Simulation summary

underdense amorphous InGaZnO₄ of density 4.75 g/cm³, O atom (of a hydroxyl; neighbours Zn at 1.91 Å (which has 4 O), In at 2.26 Å (4 O); H at 0.977 Å; 0.98 Å from the defect) at interstitial H (charge -1; as a hydroxyl; nearest metals Zn at 2.3 Å, Ga at 2.3 Å, In at 2.6 Å, In at 2.8 Å and In at 2.8 Å) | LAK on r²SCAN geometries (remark: such values missed their lab check; a learned potential made the glass; it may ionize in a larger cell; metals trap two of the electrons, and in HSE06 such forms are almost never as stable as charge +1; includes a lasting rearrangement of the glass) | nuclear quadrupole coupling constant C_Q of ¹⁷O: -5.63 MHz | η (EFG): 0.72